Calculated properties

Task: estimate the DFT-LDA result for Ti₄SiC₂As(11-20) (#187) (4.6 Å thick layer).
Answer: work function 3.80 eV

Task: estimate the optB88-vdW result for the (001) surface of TaPd2 (I4/mmm) (12.5 Å film).
Answer: work function 5.20 eV

Q: What does GGA-PBEsol give for the (100) surface of Mn8Co (I4/mmm) (11.0 Å film) (remark: doubtful)?
A: The work function is 4.10 eV.

Task: estimate the HISS result for a (110)-cut slab of MgScRhPd (thickness ≈ 11 Å).
Answer: work function 4.04 eV

Task: estimate the HSE result for a (001) film of Y3Cu2Zn4 (about 8 Å thick (on the ordered crystal's own axes), with Sc for the outermost Y).
Answer: work function 3.55 eV

Q: What does HSE give for the (110) surface of Ta8Ru (I4/mmm) (6.9 Å film)?
A: The work function is 4.99 eV.

Task: estimate the HSE result for Ir₄Ni₅(110) (#139) (5.5 Å thick layer).
Answer: work function 5.14 eV

Q: What does r²SCAN give for In₂BP₃(100) (#119) (5.6 Å thick layer) (remark: doubtful)?
A: The work function is 5.02 eV.

Q: What does r2SCAN+D3(BJ) give for a free-standing 2D crystal of HfTaS₂Se₂ (#12) (1 monolayer) (remark: doubtful)?
A: The work function is 5.05 eV.

Task: estimate the HSE result for a (10-10) film of Hf2Co3Ge (about 9 Å thick (on the ordered crystal's own axes), with Ni for the outermost Co).
Answer: work function 4.08 eV

Task: estimate the r2SCAN+SOC result for TaPt(110) (#123) (9.9 Å thick layer).
Answer: work function 4.55 eV

Q: What does r2SCAN+SOC give for Hf₂Zr₃C₂N₃(110) (#139) (9.2 Å thick layer)?
A: The work function is 2.54 eV.

Q: What does GGA-PBEsol give for the (11-20) surface of La2Zr3Zn2 (R3m) (5.1 Å film)?
A: The work function is 3.23 eV.

Q: What does HISS give for a free-standing 2D crystal of AgBrCl (#8) (3-layer slab) (remark: doubtful)?
A: The work function is 7.02 eV.

Task: estimate the r²SCAN result for Ta_W in a sheet of WOF₃ (1-in-4 replacement).
Answer: work function 5.63 eV

Task: estimate the r²SCAN result for Zr₂PdAl₂(100) (#127) (12.9 Å thick layer).
Answer: work function 3.45 eV

Task: estimate the r²SCAN result for the (101) surface of CaSc4Ni5 (P4/mmm) (12.4 Å film).
Answer: work function 3.50 eV

Task: estimate the HSE result for the (100) surface of Au5Cu4Ga2 (C2/m) (12.8 Å film).
Answer: work function 4.62 eV

Task: estimate the HSE result for Ti₄CoAg(110) (#123) (8.3 Å thick layer) (remark: doubtful).
Answer: work function 3.60 eV

Task: estimate the r2SCAN+SOC result for Hf₂ZrN(100) (#65) (7.2 Å thick layer).
Answer: work function 4.00 eV

Task: estimate the r²SCAN result for a (010)-cut slab of AuSn₄ (thickness ≈ 12 Å).
Answer: work function 4.09 eV

Task: estimate the r2SCAN+D3(BJ)-ATM result for the (11-20) surface plane of vanadium aluminium carbide (V₂AlC) (#160) (5.8 Å thick layer).
Answer: work function 4.17 eV

Task: estimate the HSE result for AuAgIn(110) (#107) (12.6 Å thick layer).
Answer: work function 4.48 eV

Task: estimate the GGA-PBEsol result for a (100)-cut slab of Ba₂Au₅Ga (thickness: approx. 10 Å, indexing: ordered cell, substitution: Zn for outermost Au).
Answer: work function 3.62 eV